First-principles data

rev-vdW-DF2//r2SCAN+rVV10 run on clean Si(001)-(2×1), reaction SiH3CH3(g) → SiH2CH3* + H* (dissociative adsorption) at neighbouring atoms of two dimers in one row (bare Si and bare Si), slab model with a 2.36 nm² lateral cell (remark: not checked against measurements; a state with two lone dangling bonds may have a lower, spin-polarized form) finished: reaction energy (from the separated reactants to the product) = -1.79 eV
transition-state theory on PBE0-D3(BJ) run on the gas-phase reaction Sn(NMe2)4 + HF → SnF(NMe2)3 + HNMe2 (remark: not checked against measurements; the reactants first form a complex; the barrier from the reactants' complex may be much higher; at the collision or kT/h limit) finished: log10 of the rate per molecule in s⁻¹ under 100 Pa of the co-reactant (400 °C) = 6.9